When Sc₂NbB₆ (space group P6/mmm) is calculated with PET-OMAD-S (machine-learned potential), the Hill-averaged shear modulus GH is 202.4 GPa, the polycrystalline Young's modulus (Hill) is 455.1 GPa, the c11 is 515.5 GPa, the c12 is 34.51 GPa, the c13 is 98.65 GPa and the c33 is 336.8 GPa.